SOGGA11 run on Np in P4/nmm, under biaxial strain of +3.6% in the (001) plane, other dimensions fixed finished: mean density of states in a window of roughly ±0.2 eV centred on E_F = 2.493 states/eV per atom, average band velocity magnitude at E_F = 1.786 10⁵ m/s, E_strained − E_unstrained = 94.93 meV/atom, average of the two in-plane principal stresses (tension taken as positive) = 22.71 GPa
r²SCAN+SOC run on Mo3IrN in Pm-3m, on the lattice of Cr3IrN finished: mean density of states in a window of roughly ±0.2 eV centred on E_F = 0.622 states/eV per atom
r²SCAN+SOC run on ordered Sn2CTe0.5Se0.5 in P-6m2, at 3 gigapascals finished: mean density of states in a window of roughly ±0.2 eV centred on E_F = 0.372 states/eV per atom
PBEsol run on MoAs2 in C2/m, biaxial ε_∥ = +3.6%, (001) plane finished: mean density of states in a window of roughly ±0.2 eV centred on E_F = 0.450 states/eV per atom, E_strained − E_unstrained = 35.74 meV/atom, average of the two in-plane principal stresses (tension taken as positive) = 8.916 GPa
vdW-DF2 run on La2Cr2C3 in C2/m, cell parameters taken from La2Mo2C3 finished: mean density of states in a window of roughly ±0.2 eV centred on E_F = 0.872 states/eV per atom
rev-vdW-DF2 run on ordered Sn0.5Si0.5SSe in C2/m finished: mean density of states in a window of roughly ±0.2 eV centred on E_F = 0.114 states/eV per atom
PBEsol run on Ba2NbMoO6 in Fm-3m, at 20 gigapascals (remark: not the ground state; doubtful: the k-mesh, or the interpolation on it, may be too coarse) finished: mean density of states in a window of roughly ±0.2 eV centred on E_F = 0.312 states/eV per atom
r²SCAN run on VFeIrNi in Pmmm, biaxial ε_∥ = -1%, (001) plane (remark: doubtful) finished: mean density of states in a window of roughly ±0.2 eV centred on E_F = 0.483 states/eV per atom, average band velocity magnitude at E_F = 3.850 10⁵ m/s, spin polarization P close to the Fermi level = -62.45 %, max. atomic spin moment m_s = 2.744 μB, E_strained − E_unstrained = 2.515 meV/atom, average of the two in-plane principal stresses (tension taken as positive) = -3.252 GPa
LAK run on YAu2SnAl in P4/nmm, cell parameters taken from YAu2GaAl (remark: doubtful) finished: mean density of states in a window of roughly ±0.2 eV centred on E_F = 0.262 states/eV per atom
HSE12 run on Fe2Si in P-3m1, -0.8% uniaxial strain along [0001] finished: mean density of states in a window of roughly ±0.2 eV centred on E_F = 0.299 states/eV per atom, spin polarization P close to the Fermi level = -28.97 %, max. atomic spin moment m_s = 3.057 μB
PBEsol run on LaCuO3 in R-3c, uniaxial [11-20] strain of -1% finished: mean density of states in a window of roughly ±0.2 eV centred on E_F = 0.263 states/eV per atom, E_strained − E_unstrained = 0.413 meV/atom, uniaxial stress (tension positive) = -1.118 GPa
PBEsol+SOC run on V2TeSe6 in P-31m, cell parameters taken from Sn2TeSe6 finished: mean density of states in a window of roughly ±0.2 eV centred on E_F = 1.115 states/eV per atom, max. atomic spin moment m_s = 1.374 μB, highest atom-resolved orbital moment m_L in absolute value = 0.071 μB
vdW-DF-cx run on MnCu3Te2Se2 in Cmm2 finished: mean density of states in a window of roughly ±0.2 eV centred on E_F = 0.408 states/eV per atom, spin polarization P close to the Fermi level = 83.93 %, max. atomic spin moment m_s = 2.514 μB
PBEsol run on La3AuN3 in P4/mmm, +2.25% strain along [100], no Poisson relaxation finished: mean density of states in a window of roughly ±0.2 eV centred on E_F = 0.272 states/eV per atom, E_strained − E_unstrained = 5.520 meV/atom, uniaxial stress (tension positive) = 4.303 GPa
LDA run on MoTaS4 in P-6m2, -1.5% uniaxial strain along [0001] finished: mean density of states in a window of roughly ±0.2 eV centred on E_F = 0.412 states/eV per atom, E_strained − E_unstrained = 1.088 meV/atom, uniaxial stress (tension positive) = -1.378 GPa
revTPSS run on Sr2MgPd4Sb3 in P-4m2 finished: mean density of states in a window of roughly ±0.2 eV centred on E_F = 0.414 states/eV per atom